We ran HSE06 on SrCdCu2As2 (P-3m1) and found that its formation energy from the elements is -0.5 eV/atom.